Task: estimate the rev-vdW-DF2 with HSE06 band edges result for Ti at an interstitial site (Ti_i) in zincblende CdS (F-43m) (chemical potentials referenced to the elemental phases) (remark: a lower state may be missing; an unsure finite-size correction; not checked against measurements).
Answer: formation energy (EF = Eg/2) -0.07 eV and equilibrium charge state for a mid-gap Fermi level 3 e

Task: estimate the r²SCAN with HSE06 band edges result for B on O's site in HfO2 (P42/nmc) (with the pure elements as reservoirs) (remark: an unsure finite-size correction; not checked against measurements).
Answer: formation energy (EF = Eg/2) 1.96 eV and equilibrium charge state for a mid-gap Fermi level 5 e

Q: What does rev-vdW-DF2 with HSE06 band edges give for F substituting for O (F_O) in cubic Dy2O3 (chemical potentials referenced to the elemental phases) (remark: the guest's 4f shell is frozen; not checked against measurements)?
A: The formation energy (EF = Eg/2) is -0.97 eV and the equilibrium charge state for a mid-gap Fermi level is 1 e.

Task: estimate the hybrid DFT (HSE06) result for Mg substituting for Ga (Mg_Ga) in α-Ga2O3 (chemical potentials referenced to the elemental phases) (remark: not checked against measurements).
Answer: formation energy (EF = Eg/2) -0.66 eV, equilibrium charge state for a mid-gap Fermi level -1 e, E_form at the VBM (q = +1) -0.04 eV and E_form at the VBM (q = -1) 1.66 eV

Task: estimate the r²SCAN with HSE06 band edges result for Si substituting for As (Si_As) in cubic BAs (chemical potentials referenced to the elemental phases) (remark: not checked against measurements).
Answer: formation energy (EF = Eg/2) 0.23 eV and equilibrium charge state for a mid-gap Fermi level -1 e

Task: estimate the rev-vdW-DF2 with HSE06 band edges result for Ag on Ge's site in zinc-blende GeSi (F-43m) (with the pure elements as reservoirs) (remark: not checked against measurements).
Answer: formation energy (EF = Eg/2) 2.26 eV and equilibrium charge state for a mid-gap Fermi level 0.00 e

Q: What does r²SCAN with HSE06 band edges give for Ru substituting for Ta (Ru_Ta) in LiNbO3-type LiTaO3 (chemical potentials referenced to the elemental phases) (remark: not checked against measurements)?
A: The formation energy (EF = Eg/2) is 7.70 eV and the equilibrium charge state for a mid-gap Fermi level is 0.00 e.

Q: What does rev-vdW-DF2 with HSE06 band edges give for P on As's site in zinc-blende InAs (F-43m) (with the pure elements as reservoirs) (remark: not checked against measurements)?
A: The formation energy (EF = Eg/2) is -0.01 eV and the equilibrium charge state for a mid-gap Fermi level is 0.00 e.

Task: estimate the rev-vdW-DF2 with HSE06 band edges result for Bi substituting for Zr (Bi_Zr) in ordered Hf0.5Zr0.5O2 (P-1) (ordered compound, μi set to the pure elements) (remark: not checked against measurements).
Answer: formation energy (EF = Eg/2) 7.74 eV and equilibrium charge state for a mid-gap Fermi level -1 e

Q: What does hybrid DFT (HSE06) give for Se substituting for O (Se_O) in MgO (magnesium oxide) (chemical potentials referenced to the elemental phases) (remark: not checked against measurements)?
A: The formation energy (EF = Eg/2) is 7.28 eV, the equilibrium charge state for a mid-gap Fermi level is 0.00 e, the E_form at the VBM (q = +4) is 4.59 eV, the E_form at the VBM (q = +1) is 6.23 eV and the E_form at the VBM (q = 0) is 7.28 eV.

Q: What does hybrid DFT (HSE06) give for Ni at an interstitial site (Ni_i) in alpha-GeSe (Pnma) (chemical potentials referenced to the elemental phases) (remark: a lower state may be missing; a hybrid suits this metal reservoir poorly; not checked against measurements)?
A: The formation energy (EF = Eg/2) is 0.58 eV, the equilibrium charge state for a mid-gap Fermi level is 1 e, the E_form at the VBM (q = +2) is -0.39 eV, the E_form at the VBM (q = +1) is -0.10 eV and the E_form at the VBM (q = 0) is 0.67 eV.

Q: What does r²SCAN+rVV10 with HSE06 band edges give for Ga substituting for Sb (Ga_Sb) in α-Sb2Te3 (chemical potentials referenced to the elemental phases) (remark: an unsure finite-size correction; not checked against measurements)?
A: The formation energy (EF = Eg/2) is -0.11 eV and the equilibrium charge state for a mid-gap Fermi level is -2 e.

Task: estimate the r²SCAN+rVV10 with HSE06 band edges result for Zn at an interstitial site (Zn_i) in InSb (indium antimonide) (chemical potentials referenced to the elemental phases) (remark: an unsure finite-size correction; a lower state may be missing; not checked against measurements).
Answer: formation energy (EF = Eg/2) 1.23 eV and equilibrium charge state for a mid-gap Fermi level 2 e

Task: estimate the hybrid DFT (HSE06) result for F substituting for Te (F_Te) in rhombohedral Bi2Te3 (R-3m) (site 3a, first shell 6 × Bi at 3.27 Å on average, μi = μi(elemental)) (remark: not checked against measurements).
Answer: formation energy (EF = Eg/2) -1.96 eV, equilibrium charge state for a mid-gap Fermi level 1 e, E_form at the VBM (q = +1) -2.38 eV and E_form at the VBM (q = -1) -0.95 eV

Task: estimate the rev-vdW-DF2 with HSE06 band edges result for Bi on Si's site in beta-MoSi2 (P6222) (with the pure elements as reservoirs) (remark: an unsure finite-size correction; not checked against measurements).
Answer: formation energy (EF = Eg/2) 4.81 eV and equilibrium charge state for a mid-gap Fermi level 1 e

Q: What does hybrid DFT (HSE06) give for Mo on Ga's site in CuAu-ordered GaAlAs2 (P-4m2) (an ordered alloy, with the pure elements as reservoirs) (remark: a hybrid suits this metal reservoir poorly; not checked against measurements)?
A: The formation energy (EF = Eg/2) is 2.84 eV, the equilibrium charge state for a mid-gap Fermi level is 1 e, the E_form at the VBM (q = +1) is 1.92 eV, the E_form at the VBM (q = 0) is 2.91 eV and the E_form at the VBM (q = -1) is 4.42 eV.

Task: estimate the rev-vdW-DF2 with HSE06 band edges result for Br substituting for C (Br_C) in 4H-SiC (P63mc) (Wyckoff 2b, 4 × Si at ⟨d⟩ = 1.88 Å, all Δμ = 0 relative to the elements) (remark: not converged with the cell's size; an unsure finite-size correction; not checked against measurements).
Answer: formation energy (EF = Eg/2) 6.45 eV and equilibrium charge state for a mid-gap Fermi level 3 e

Task: estimate the r²SCAN with HSE06 band edges result for Y on Al's site in zinc-blende AlP (F-43m) (with the pure elements as reservoirs) (remark: not checked against measurements).
Answer: formation energy (EF = Eg/2) 0.05 eV and equilibrium charge state for a mid-gap Fermi level 0.00 e

Q: What does rev-vdW-DF2 with HSE06 band edges give for H at an interstitial site (H_i) in normal spinel MgAl2O4 (chemical potentials referenced to the elemental phases) (remark: a lower state may be missing; not checked against measurements)?
A: The formation energy (EF = Eg/2) is 1.51 eV and the equilibrium charge state for a mid-gap Fermi level is 1 e.

Task: estimate the r²SCAN with HSE06 band edges result for Si on Al's site in α-AlF3 (R-3c) (with the pure elements as reservoirs) (remark: not checked against measurements).
Answer: formation energy (EF = Eg/2) 2.48 eV and equilibrium charge state for a mid-gap Fermi level 1 e

Q: What does rev-vdW-DF2 with HSE06 band edges give for H at an interstitial site (H_i) in rutile MgF2 (P42/mnm) (chemical potentials referenced to the elemental phases) (remark: not checked against measurements)?
A: The formation energy (EF = Eg/2) is 1.05 eV and the equilibrium charge state for a mid-gap Fermi level is 1 e.

Task: estimate the hybrid DFT (HSE06) result for Mo at an interstitial site (Mo_i) in Si (chemical potentials referenced to the elemental phases) (remark: a lower state may be missing; a hybrid suits this metal reservoir poorly; not checked against measurements).
Answer: formation energy (EF = Eg/2) 2.33 eV, equilibrium charge state for a mid-gap Fermi level 0.00 e, E_form at the VBM (q = +1) 2.01 eV and E_form at the VBM (q = 0) 2.33 eV

Q: What does r²SCAN with HSE06 band edges give for interstitial Si in ZrO2 (P42/nmc) (with the pure elements as reservoirs) (remark: a lower state may be missing; an unsure finite-size correction; not checked against measurements)?
A: The formation energy (EF = Eg/2) is -1.03 eV and the equilibrium charge state for a mid-gap Fermi level is 4 e.

Q: What does r²SCAN+rVV10 with HSE06 band edges give for Ti at an interstitial site (Ti_i) in alpha-SnO (P4/nmm) (chemical potentials referenced to the elemental phases) (remark: an unsure finite-size correction; a lower state may be missing; not checked against measurements)?
A: The formation energy (EF = Eg/2) is 0.12 eV and the equilibrium charge state for a mid-gap Fermi level is 2 e.

Task: estimate the hybrid DFT (HSE06) result for Pt at an interstitial site (Pt_i) in cubic diamond (C) (chemical potentials referenced to the elemental phases) (remark: a lower state may be missing; not converged with the cell's size; a hybrid suits this metal reservoir poorly; not checked against measurements).
Answer: formation energy (EF = Eg/2) 22.85 eV, equilibrium charge state for a mid-gap Fermi level 0.00 e, E_form at the VBM (q = +1) 20.97 eV, E_form at the VBM (q = 0) 22.85 eV, E_form at the VBM (q = -1) 25.78 eV and E_form at the VBM (q = -2) 30.80 eV

Q: What does rev-vdW-DF2 with HSE06 band edges give for interstitial O in wurtzite AlN (P63mc) (with the pure elements as reservoirs) (remark: a lower state may be missing; not checked against measurements)?
A: The formation energy (EF = Eg/2) is 1.37 eV and the equilibrium charge state for a mid-gap Fermi level is 0.00 e.

Q: What does rev-vdW-DF2 with HSE06 band edges give for H at an interstitial site (H_i) in alpha-As2Se3 (chemical potentials referenced to the elemental phases) (remark: a lower state may be missing; not checked against measurements)?
A: The formation energy (EF = Eg/2) is 0.65 eV and the equilibrium charge state for a mid-gap Fermi level is 1 e.

Q: What does r²SCAN with HSE06 band edges give for S substituting for F (S_F) in rhombohedral YOF (R-3m) (chemical potentials referenced to the elemental phases) (remark: not checked against measurements)?
A: The formation energy (EF = Eg/2) is 6.45 eV and the equilibrium charge state for a mid-gap Fermi level is -1 e.

Task: estimate the rev-vdW-DF2 with HSE06 band edges result for Ti substituting for Zn (Ti_Zn) in ZnSe (zinc selenide) (chemical potentials referenced to the elemental phases) (remark: not checked against measurements).
Answer: formation energy (EF = Eg/2) 0.17 eV and equilibrium charge state for a mid-gap Fermi level 1 e

Q: What does r²SCAN with HSE06 band edges give for Si at an interstitial site (Si_i) in C-type Sc2O3 (chemical potentials referenced to the elemental phases) (remark: a lower state may be missing; an unsure finite-size correction; not checked against measurements)?
A: The formation energy (EF = Eg/2) is 1.18 eV and the equilibrium charge state for a mid-gap Fermi level is 4 e.

Task: estimate the r²SCAN with HSE06 band edges result for Ge substituting for Y (Ge_Y) in orthorhombic YF3 (chemical potentials referenced to the elemental phases) (remark: not checked against measurements).
Answer: formation energy (EF = Eg/2) 9.38 eV and equilibrium charge state for a mid-gap Fermi level -1 e

Q: What does r²SCAN with HSE06 band edges give for Pd at an interstitial site (Pd_i) in alpha-Si3N4 (P31c) (under the most favourable growth conditions for the dopant, Δμ_Pd = -0.28 eV relative to the elemental phase) (remark: a lower state may be missing; not checked against measurements)?
A: The formation energy (EF = Eg/2) is 3.02 eV.